First-principles data

formula  case  functional  remark  stable charge across the gap of amorphous InGaZnO4 [e]
O vacancy with added H and F near the interface of amorphous SiO₂ on amorphous InGaZnO₄  2.2 Å deep in a-InGaZnO₄, measured from interface 1  HISS  one site in one model; shallow levels aren't counted  2